formula; symmetry; system; theory; remark; result
dimerized Si(100) (2×1) with a monolayer of F, one on each dimer atom; -; "surface Si atom (bonded to F and 2 Si, and to N of the adsorbate; 1.4 Å below the adsorbate-free surface's top heavy atom) beside reacted pyridine (inserted into a surface Si-Si bond), adsorbed at an areal density of 0.85/nm²"; r2SCAN ΔSCF on r2SCAN+rVV10 geometries; other products may be lower; "Si 2p3/2 binding energy (referenced to the vacuum level of the adsorbate-free surface, calibrated to one measured line) 107.17 eV; Si 2p3/2 binding energy shift relative to the substrate peak 1.63 eV; initial-state part of BE(Si 2p3/2) − BE(substrate Si 2p3/2) 0.96 eV; Si 2p3/2 final-state shift vs. the substrate line 0.67 eV"
gaseous CoOBr; -; name: bromooxocobalt; PBE0-D3(BJ)//ωB97X-D3(BJ); "not checked against measurements; the double hybrid and the other functionals disagree"; vertical ionisation energy (VIE) 10.50 eV
undercoordinated Si atom with three O neighbours near the interface of 4H-SiC/SiO2 on the polar faces of the 4H-SiC; -; 4.6 Å into the amorphous SiO2 from interface 1, the Si face, (0001), of 4H-SiC against SiO2, total charge 0, reaction: Si-H + H2O → Si-OH + H2; r2SCAN+rVV10; "one path at one site in one model; not checked against measurements"; "forward barrier height 1.83 eV; reverse barrier 2.57 eV; ΔE_rxn -0.74 eV"
gaseous TaI3⁻; -; quartet, anion of: tantalum triiodide; B2GP-PLYP-D3(BJ)//ωB97X-D3(BJ); the doublet is spin-contaminated, so the true gap may differ much; relative electronic energy of the doublet state (quartet = 0) 0.44 eV
RuAl; Pm-3m, No. 221; surface step running in the [011] direction on the (100) facet with aluminum termination, unreconstructed, one layer high, from the vicinal (5 -1 1) surface with terraces 10.5 Å wide, lowest-energy edge termination in PBEsol at midway chemical potentials, whose least coordinated atom is Al with 6 neighbours, stoichiometric, mean over the Ru atoms with 13 neighbours within 3.09 Å; PBEsol; -; "outward relaxation perpendicular to the vicinal surface relative to the bulk-terminated position 0.05 Å; average relative bond-length change Δd/d_bulk -0.5 %; occupied d-band center relative to the Fermi level -2.30 eV"
Rh + I system (two neutral atoms in free space); -; ΔE = E_pair − ΣE_atom, lowest electronic state identified; scalar-relativistic MP2; not checked against measurements; "interatomic potential energy U(r) at r = 1.6 Å 15.36 eV; interatomic potential energy U(r) at r = 1.8 Å 3.939 eV; interatomic potential energy U(r) at r = 2 Å -0.550 eV; interatomic potential energy U(r) at r = 2.2 Å -2.247 eV"
the gas-phase reaction MoCl5 + Si(OH)(OSiH3)3 → Mo(OH)Cl4 + SiCl(OSiH3)3; -; "second reactant: a molecular model of a lone silanol; surface modeled: silica"; PBE0-D3(BJ)//ωB97X-D3(BJ); not checked against measurements; enthalpy change from reactants to products at 298 K 5.0 kJ/mol
rhombohedral LaAlO3; R-3c, No. 167; N_O, charge-state-specific ground-state geometry; DD-r2SCAN; "rough, as the host's stress is far from linear; not checked against measurements"; "minimum eigenvalue of the elastic dipole tensor P(q = -1), electron chemical potential at the VBM (positive for a defect that expands the host) 1.8 eV; elastic dipole P_mid (intermediate eigenvalue, positive for outward expansion of the crystal), charge -1, E_F = VBM 2.7 eV; elastic dipole tensor, max. principal value (q = -1, E_F at VBM, > 0 for expansion) 7.3 eV"